Compound  System  Theory  Remark  Result
α-cristobalite SiO2(101) slab bearing 4.9 single silanols (≡Si-OH) per square nanometer of surface  band of the torsion of OH bonded to Si (2 modes per cell) at the reacting site after the step O-H* + Hf(OMe)4 → O-Hf(OMe)3* + MeOH, 1.6 nm² cell  GGA-PBEsol  not checked against measurements; the product may have lower forms; rough, from few k-points  infrared intensity (per cell, summed over both in-plane directions) 22 km/mol
β-Si3N4(0001) surface terminated with 6.0 NH2 and 6.0 NH per nm²  band of the rock of CH3 bonded to C (mixed with the rock of CH3 bonded to N; the higher in wavenumber of 2 such; 2 modes per cell) at the reacting site before the step N-Hf(NH2)(NEtMe)2* + NH3 → N-Hf(NH2)2(NEtMe)* + HNEtMe (earlier: Hf(NEtMe)4 binds at N-H and loses NEtMe as HNEtMe, then NH3 replaces the grafted group's NEtMe with NH2, releasing HNEtMe), 1.5 nm² cell  GGA-PBEsol  not checked against measurements  infrared intensity (per cell, field normal to the surface) 3.7 km/mol